Simulation summary

## bixbyite In2O3 [Ia-3, cubic], substitutional zinc impurity at the indium site paired with a substitutional silicon impurity at the indium site, charge +1, spin 1/2, on the In site with 6 O at a mean 2.19 Å and the In site with 6 O at a mean 2.19 Å, about C1 symmetry, nucleus: In with 6 O at 2.10 to 2.29 Å, 2.2 Å from the atom with the most spin
PBEsol on HSE06 geometries results
remark: a lower, rearranged state exists
¹¹⁵In nuclear quadrupole coupling constant: 125 MHz
Voronoi atomic spin population ρ: -0.002 electrons